Compound  Symmetry  System  Theory  Remark  Result
Lu₄SO₅  C2  -  MACE-MPA-0+D3(BJ) (machine-learned potential)  -  formation energy -3.54 eV per atom
SrKCO₃F  P6̄m2  (112̄0) slab, film thickness 5.2 Å  PBEsol  -  surface energy 0.45 J/m²
LaMnAs  P4/nmm  (100) surface, 8.0 Å film  r²SCAN+rVV10  doubtful: it includes the strain energy of another functional's geometry  surface energy 1.05 J/m²
Li18Si7Ge  P3m1  -  PW91  -  calculated band gap 0.00 eV